Simulation summary

Within r2SCAN+rVV10, the Co_Pd defect in PdAg5 (Cmmm, No. 65) (1 in 6) (remark: doubtful) is found to have a substitution energy of 1.4 eV.
Within DFT-HSE06, the Co_Ni defect (6-fold site) in La7Ni16 (Fmm2, No. 42) (1 in 32) is found to have a substitution energy of 1.4 eV.